r2SCAN+rVV10 gives BiScS2 [P2/c] (remark: has imaginary modes) a min. phonon freq. (imag. as negative) of -36 cm⁻¹ and a max. phonon frequency of 383 cm⁻¹.